{"formula": "Ba5Sr4Ca4", "sg": "No. 2", "case": "Mg replacing Sr (Mg_Sr), substituted fraction x = 1/8", "xc": "r2SCAN meta-GGA", "DOS near EF (about ±0.4 eV) [states/eV per atom]": 1.324}
{"formula": "WTi3O8 (001)", "sg": "No. 71", "case": "10.0 Å thick layer", "xc": "HSE12s", "maximum spin magnetic moment on a single atom [Bohr magnetons]": 1.165}
{"formula": "Y3Pt2Ag3", "sg": "P-62m", "xc": "SevenNet-0 (machine-learned potential)", "cell volume per atom [Å3/atom]": 22.5}
{"formula": "Bi7SbS12", "sg": "No. 6", "xc": "MS1", "remark": "doubtful: it includes the strain energy of another functional's geometry", "E_form [eV atom⁻¹]": -0.27}
{"formula": "FeNb2S6", "sg": "No. 8", "xc": "rVV10", "VRH shear modulus G [GPa]": 24.97, "VRH-averaged elastic modulus E [GPa]": 64.45, "highest zone-center phonon frequency of the computed cell [cm⁻¹]": 394.7, "Voigt-Reuss-Hill Poisson ratio ν_VRH": 0.291}
{"formula": "LaPd4Sn2", "sg": "No. 140", "xc": "WC", "DOS near EF (about ±0.4 eV) [states/eV per atom]": 0.487}
{"formula": "CaCr2Se4", "sg": "No. 10", "case": "neutral H at an interstitial site (H_i), simulation box of 28 atoms", "xc": "optB88-vdW+U", "calculated widest band gap in the vicinity of the Fermi level [eV]": 0.210, "calculated energy gap between occupied and unoccupied states [eV]": 0.000}
{"formula": "dizirconium silicide (Zr2Si)", "sg": "No. 140", "case": "Bi replacing Si (Bi_Si), substituted fraction x = 1/8", "xc": "r2SCAN meta-GGA", "substitution energy E_sub [eV]": 1.71}
{"formula": "lithium niobate-type zinc metagermanate", "case": "Re replacing Ge (Re_Ge), substituted fraction x = 1/8", "xc": "HISS", "calculated energy gap between occupied and unoccupied states [eV]": 3.352, "M_tot per cell [Bohr magnetons]": 3}
{"formula": "Pt2AuZn7", "sg": "P3m1", "case": "(11-20) surface, 4.3 Å film", "xc": "HSE06 hybrid DFT", "remark": "doubtful", "DOS near EF (about ±0.2 eV) [states/eV per atom]": 0.288}
{"formula": "L21 MnFe2Al (110)", "case": "6.0 Å thick layer", "xc": "DFT (PBEsol)", "remark": "not the ground state", "mean NN distance [Å]": 2.395, "height difference between the highest and lowest nuclei in the film [Å]": 4.383, "minimum nearest-neighbour distance [Å]": 2.369}
{"formula": "Cr2Sn3Si", "sg": "No. 5", "xc": "DFT (PBEsol)", "remark": "not the ground state", "ρ [g/cc]": 7.473, "mean NN distance [Å]": 2.604, "a-axis length [Å]": 5.487, "b [Å]": 8.986, "c-axis lattice parameter [Å]": 5.024, "angle β between the conventional lattice vectors a and c [deg]": 118.9}
{"formula": "SrPt2As2", "sg": "No. 14", "xc": "r2SCAN meta-GGA", "cell volume per atom [Å3/atom]": 20.1}
{"formula": "HgZnSSe", "sg": "No. 17", "xc": "DFT (PBEsol)", "VRH shear modulus G [GPa]": 21.27, "VRH-averaged elastic modulus E [GPa]": 57.34, "Voigt-Reuss-Hill Poisson ratio ν_VRH": 0.348}
{"formula": "CaNi2P2O8", "sg": "No. 148", "case": "Ba replacing Ca (Ba_Ca), substituted fraction x = 1/4", "xc": "PBEsol+DMFT", "largest long-lived d-shell local moment in the paramagnetic state [Bohr magnetons]": 1.876, "maximum instantaneous local moment of a d shell [Bohr magnetons]": 1.908}
{"formula": "MgAg8In2", "sg": "C2/m", "case": "(110) surface, 8.1 Å film", "xc": "DFT (PBEsol)", "surface energy σ [J/m2]": 1.09}